* the aqueous conversion of [Ru(C6H4O2)2(OH)(H2O)]²⁻ (octahedral, doublet, ligand bound by 4 phenolic O) to [Ru(C6H4O2)2(OH)(H2O)2]²⁻ (octahedral, doublet, ligand bound by 3 phenolic O), balanced by liquid water; ligand, in any protonation state: catecholate: r²SCAN-D4/SMD//B3LYP-D4 with no outer waters (remark: not checked against measurements) Gibbs energy change under standard-state conditions at 25 °C 34.1 kJ mol⁻¹
* Ge(111), with one Br on each top Ge atom, etch step (*Ge)3GeBr + H(g) → (*Ge)2GeHBr + *Ge• (H• breaking the Ge-Ge back bond), 1.25 nm² cell: r²SCAN+rVV10 (remark: its k-points omit Γ, so the gap may be too wide) slab valence band maximum (VBM) including surface states, relative to vacuum, before reaction -5.82 eV, vacuum-aligned LUMO level of the starting slab -4.51 eV
* beta-Ga2O3 (space group C2/m), Pd on Ga's site, charge -1, spin 1, on the Ga site with 6 O at a mean 2.00 Å, about Cs symmetry, nucleus: Ga with 6 O at 1.89 to 2.09 Å, 3.06 Å from the atom with the most spin, mean of 2 alike: r²SCAN on HSE06 geometries ⁶⁹Ga nuclear quadrupole coupling eQV_zz/h -7.17 MHz, spin-up minus spin-down electron count in the atom's Voronoi cell -0.001 electrons
* hydroxyl-covered (0001) face of alpha-Al2O3 bearing 15.3 bridged OH groups per square nanometre, C atom (in C3H8HfN; bonded to 3 H and N) of the adsorbed product of the step O-H* + (O)2Hf(NEtMe)2* → (O)3Hf(NEtMe)* + HNEtMe (earlier: Hf(NEtMe)4 binds at O-H and loses NEtMe as HNEtMe, then the grafted group loses NEtMe as HNEtMe to another O-H), θ = 0.73 nm⁻²: r²SCAN ΔSCF on r²SCAN+rVV10 geometries (remark: not checked against measurements; the product may have lower forms) core-level C 1s binding-energy shift relative to C bonded to 3 H and N in gaseous Hf(NEtMe)4, a mean over 4 such atoms -0.98 eV, initial-state contribution to the C 1s core-level binding-energy shift relative to C bonded to 3 H and N in gaseous Hf(NEtMe)4, averaged over 4 such atoms -0.49 eV, ΔEFS for C 1s relative to C bonded to 3 H and N in gaseous Hf(NEtMe)4, mean of 4 such atoms -0.49 eV
* monoclinic ZrO2 (space group P2_1/c), defect pair of a vacancy on the oxygen sublattice and a scandium dopant on a zirconium site, charge +2, spin 1/2, on the O site with 3 Zr at a mean 2.09 Å, about C1 symmetry, nucleus: Zr with 7 O at 2.05 to 2.36 Å, 2.36 Å from the atom with the most spin: DFT-HSE06 (remark: the isotropic part is numerically unsure by about 3 MHz; the isotropic part lacks core polarization) isotropic hyperfine parameter a for zirconium-91 8.00 MHz
* HfC (space group Fm-3m), vacancy-mediated germanium diffusion, occupying the C lattice site, associated with a missing C atom: optB86b-vdW on r²SCAN geometries (remark: the same calculation in r2SCAN missed its lab check) Ea for diffusion at constant cv 3.41 eV
* (01-12)-oriented InF3 surface, reaction In(CH3CN)* + 3 F* → In vacancy + InF3(CH3CN)(g) at a top In atom (originally bonded to 6 F), lateral cell area of 1.17 nm²: rev-vdW-DF2//r²SCAN+rVV10 (remark: not checked against measurements) desorption energy of the volatile etch product 4.06 eV
* the reaction Co(acac)2* + H* → Co(acac)* + Hacac* on Co/Si-terminated CoSi2(110), Hacac: acetylacetone (enol), acac: acetylacetonate: harmonic transition-state theory on rev-vdW-DF2 (remark: this method missed its lab check on barriers; a lower path, on which other bonds change too, may exist; only an estimate, as no saddle converged) log10 of the forward rate coefficient in s⁻¹ per surface site at 200 °C, for unit coverages of the reactants -9.1, log10 of the forward rate coefficient in s⁻¹ per surface site at 300 °C, for unit coverages of the reactants -5.1, log10 of the forward rate coefficient in s⁻¹ per surface site at 400 °C, for unit coverages of the reactants -2.4, log₁₀(k_−1/s⁻¹), reverse step, per site with θ = 1 for each reacting adsorbate, T = 300 °C -14.1
* bare Cu(111), C atom (bonded to 4 C; one of 2 alike) of intact adsorbed 2,2,6,6-tetramethyl-3,5-heptanedione (enol), coverage 0.67 per nm²: RPBE ΔSCF on r²SCAN+rVV10 geometries (remark: not checked against measurements) core-level C 1s binding-energy shift (relative to C bonded to 4 C in gaseous Hthd, a mean over 2 such atoms, after adding the adsorbate-free surface's work function) -0.68 eV
* ZrSiO4 (space group I41/amd), interstitial H, charge 0, spin 1/2, about C1 symmetry, nucleus: Zr with 8 O at 2.16 to 2.34 Å and 1 H at 2.53 Å, with the most spin: DFT-HSE06 (remark: hardly checked against measurements for such a metal; this charge is never the stable one; the orbital term is left out, and may be large; the isotropic part lacks core polarization) axial hyperfine parameter b of ⁹¹Zr (defined by A∥ = a + 2b) 27.0 MHz
* clean monoclinic HfO2(001) surface, As atom (bonded to 3 H, and to Hf of the surface) of intact adsorbed AsH3, θ = 0.95 nm⁻²: PBEsol ΔSCF on r²SCAN+rVV10 geometries (remark: its lab check passed, but had no case like this; the surface is metastable, as it has a lower form; its calibration, in a metal, may not carry over) As 3d5/2 BE (vs. E_vac of the adsorbate-free surface, one-point calibration to experiment) 48.65 eV
* first transition state for H2O2 with an intact O-O bond cleaving the W-O linkage of WO2(OH)-OWO2OH, a WO3 cluster model, in aqueous solution, 3 further explicit waters, etchant at 1 mol/L, a path on which the metal first binds the new group; at this point: W-O forms: ωB97M-V/SMD//B3LYP-D4 Wiberg bond order between the central W and the leaving O 0.86, Wiberg bond index of the forming W–O bond 0.04
* In-Ga-Zn oxide (amorphous, 3:2:1 metal atomic ratio), Ga atom (bonded to 4 O at 1.82 to 1.89 Å), defect-free quenched configuration #8: r²SCAN with semicore states (remark: such values missed their lab check; a learned potential made the glass) C_Q (e²qQ/h) of ⁷¹Ga 12.1 MHz
* Mn adatom on Hf(0001): DFT-PBEsol (remark: the same calculation in r2SCAN+rVV10 missed its lab check on barriers; the adatom is metastable, as it's lower once it enters or rearranges the surface) lowest-barrier direction's hop activation energy 0.050 eV
* initially clean NiAl(110) after adsorption of 8.7 O atoms per nm², lateral cell area of 0.92 nm²: r²SCAN+rVV10 (remark: a rebuilt layer, which a real surface needn't reach) mean Bader charge on the unmodified surface, lifted Al bonded to 2 added O 2.00 e, average Bader charge after modification on lifted surface Al bonded to 2 added O 2.31 e, d_avg of uncleaved aluminum–nickel back bonds before the surface is modified (surface Al subsequently raised and coordinated by 2 added O) 2.379 angstrom, Al–Ni bond length following modification, averaged over the intact back bonds of raised surface Al bonded to 2 added O 2.268 angstrom
* In-Ga-Zn oxide (amorphous, 2:1:3 metal atomic ratio), O atom (bonded to 2 In and 1 Ga; 2.96 Å from the defect) at interstitial H (charge -1; as H on metal; nearest metals Zn at 1.7 Å, In at 1.9 Å, Zn at 2.9 Å, Zn at 3.4 Å and Ga at 3.5 Å): DFT-r2SCAN (remark: not checked against measurements; a learned potential made the glass; usually not the lowest form at this charge; includes a lasting rearrangement of the glass; without the cell's charged background, about 0.2 eV higher per unit of positive charge; with the core hole its sign may differ) ΔEB(O 1s, initial state) with respect to the pristine-film O average -0.46 eV, initial-state contribution to the O 1s binding energy shift, referenced to the same atom with no defect present 0.16 eV